r²SCAN predicts that ZrTiTa2Si4Ge4 in Pmm2 has an electronic density of states near the Fermi level (within about 0.4 eV) of 0.445 states/eV per atom.
LDA predicts that HfPd9Si2 in P4/mmm, #123 has an electronic density of states near the Fermi level (within about 0.4 eV) of 0.371 states/eV per atom.
PBEsol+SOC predicts that NpSi3 in P4/mmm, #123 has an electronic density of states near the Fermi level (within about 0.4 eV) of 0.987 states/eV per atom, a highest spin moment of any atom of 1.276 μB and a largest magnitude of the atomic orbital moment μ_L of 1.068 μB.
r2SCAN+D3(BJ) predicts that NbW3Se7Te in P3m1, #156 has an electronic density of states near the Fermi level (within about 0.4 eV) of 0.259 states/eV per atom, a G_VRH of 30.28 GPa, an isotropic Young's modulus in the Voigt–Reuss–Hill (VRH) scheme of 75.15 GPa, a C11 of 154.1 GPa, a C12 of 49.48 GPa and a C13 of 11.49 GPa.
r2SCAN+D3(BJ) gives As4S3 in R-3m, #166 an electronic density of states near the Fermi level (within about 0.4 eV) of 0.086 states/eV per atom.
r²SCAN gives Cu4As6N12O in I-43m, #217 (at p = 12 GPa) (remark: doubtful: the average over energy may be far from the value at the Fermi level itself, and can even change the other way) an electronic density of states near the Fermi level (within about 0.4 eV) of 0.454 states/eV per atom and a spin polarization around the Fermi energy of -54.60 %.
GGA-PBEsol predicts that NbCo6Cu5 in Cmmm, #65 (in the NbCo6Al5 lattice) has an electronic density of states near the Fermi level (within about 0.4 eV) of 1.161 states/eV per atom, a spin polarization around the Fermi energy of -59.12 % and a highest spin moment of any atom of 1.153 μB.
LAK gives NbCo2Ag in Pm-3m, #221 an electronic density of states near the Fermi level (within about 0.4 eV) of 0.746 states/eV per atom and an energy difference ΔE with respect to the Fm-3m ordered configuration of -38.89 meV per atom.
r2SCAN+rVV10 gives Mo3TaSe4Te4 in Pm, #6 an electronic density of states near the Fermi level (within about 0.4 eV) of 0.364 states/eV per atom.
OFR2 predicts that TaNb6MoC4 in P3m1 has an electronic density of states near the Fermi level (within about 0.4 eV) of 0.433 states/eV per atom.
MS1 gives MnCo3Al2 in P-3m1, #164 an electronic density of states near the Fermi level (within about 0.4 eV) of 0.404 states/eV per atom, a spin polarization around the Fermi energy of 56.69 % and a highest spin moment of any atom of 2.868 μB.
TM gives MnFePt2Ni2 in P2, #3 an electronic density of states near the Fermi level (within about 0.4 eV) of 1.179 states/eV per atom and a highest spin moment of any atom of 3.138 μB.
WC predicts that Ag3Au3In2 in C2 (+3% biaxial strain in the (001) plane) has an electronic density of states near the Fermi level (within about 0.4 eV) of 0.309 states/eV per atom.
r²SCAN predicts that Ti5Ir6Cu in Immm has an electronic density of states near the Fermi level (within about 0.4 eV) of 0.640 states/eV per atom.
r²SCAN predicts that CuInSe2 in Cmmm, #65 (P2/m ordered phase, 67% dissimilar pairs) has an electronic density of states near the Fermi level (within about 0.4 eV) of 0.368 states/eV per atom.
BEEF-vdW gives Co5Cu2Al7 in P4/mmm, #123 an electronic density of states near the Fermi level (within about 0.4 eV) of 0.419 states/eV per atom.